Simulation summary

Calculations on a nanosheet of γ-GaSe (1-layer) with LDA yield an electron affinity χ of 4.18 eV. In experiments on GaSe (phase not stated), the electron affinity is 3.35 eV.
Calculations on the (11-20) surface of Ga2PSb (R-3m) (7.4 Å film) with optB88-vdW yield a vacuum work function of 4.45 eV.